Q: What does rigid-ion Morse (force field) give for a (010) slab of monoclinic ZrO2 (#14) (film 10.5 angstroms in thickness)?
A: The surface energy γ is 3.88 J m⁻².
As measured, ZrO2 (monoclinic, P21/c) has a mean surface energy of 3.4 J/m² (surface enthalpy, anhydrous surface, averaged over facets, calorimetry on nanoparticles).

Task: estimate the PBE+D3(BJ) result for a sheet of HfZrSe2Te2 (Pm) (1 layer).
Answer: E_form -0.97 eV per atom

Q: What does HSE06@PBE give for TaNb3N4O4 (#8)?
A: The calculated electronic band gap is 3.14 eV.

Q: What does PW91 give for a (10-10) slab of wurtzite BeO (#186) (film 18.7 angstroms in thickness)?
A: The E_vac − E_CBM is 1.39 eV.
Experiment gives BeO (P63mc) an electron affinity of 1.5 eV.

Task: estimate the DFT-PBE result for the (10-10) surface of CoMn (R-3m) (4.9 Å film) (remark: doubtful).
Answer: work function 3.97 eV

Q: What does PET-OMAD-S+D3(BJ) (machine-learned potential) give for a sheet of WMoSe3Te (Pmn21) (2 layers)?
A: The energy of cleavage is 0.94 J m⁻².

Task: estimate the r2SCAN0+D4 result for a (0001) slab of α-quartz SiO2 (film 9.1 angstroms in thickness).
Answer: calculated electronic band gap 6.61 eV
Experiment gives bulk SiO2 (quartz, P3121) a band gap of 9.0 eV (approximate).

Task: estimate the MACE-MPA-0+D3(BJ) (machine-learned potential) result for ordered BaSe0.25S1.75 (#1).
Answer: G_Hill 10.76 GPa, isotropic Young's modulus in the Voigt–Reuss–Hill (VRH) scheme 29.49 GPa, maximum zone-centre phonon frequency ω_max of the modelled cell 448.4 1/cm, alloy formation enthalpy from the C2/c parent compounds BaSe2 and BaS2 10.34 meV per atom, νH 0.370 and polycrystalline longitudinal sound velocity 3.636 km/s